Computed values

[rev-vdW-DF2] the reaction RhCl(CO)2* → Rh(CO)2* + Cl* on Rh(211) precovered with 7.5 CO per nm², 1.07 nm² cell: length of the breaking Rh-Cl bond in the transition state = 3.11 Å, modulus of the imaginary harmonic frequency of the transition structure on a rigid slab = 36 cm^-1, net atomic Bader charges summed over the adsorbate in the transition state = -0.37 e, ZPE correction to E_a,fwd = -0.02 eV
[rev-vdW-DF2] bond scission step RhCl2* → RhCl* + Cl* on the Al/Rh-terminated (110) facet of RhAl at an initial coverage of 4.9 I* per nm², 1.01 nm² cell (remark: the saddle has no imaginary mode on a rigid slab): length of the breaking Rh-Cl bond in the transition state = 2.97 Å, net atomic Bader charges summed over the adsorbate in the transition state = -1.53 e, ZPE correction to E_a,fwd = -0.02 eV